Formula  Space group  Case  Functional  Remark  Result
NbVN2  P3m1, #156  -  DFT-PBEsol  -  density of states within about 0.2 eV of the Fermi energy 0.546 states/eV per atom; average Fermi velocity 2.684 10⁵ m/s
HfZrGe2O8  I-4, #82  -  PBE0@PBE  -  theoretical electronic band gap 6.55 eV
ScInN2  C2/m, #12  (001)-plane biaxial strain: -1%  PET-MAD-S 1.6 (machine-learned potential)  -  strain energy 3.215 meV per atom; mean biaxial stress (tension positive) -4.338 GPa
CaCO3  Pnma, #62  under biaxial strain of +1.6% in the (001) plane, other dimensions fixed  DFT (r2SCAN)  doubtful  hole eff. mass (directional harmonic avg.) 2.939 mₑ